First-principles data

Task: estimate the SevenNet-0 (machine-learned potential) result for ScSn₂BiO₆ (Imm2, orthorhombic) (remark: without LO-TO splitting).
Answer: ω_max(Γ) 663 cm^-1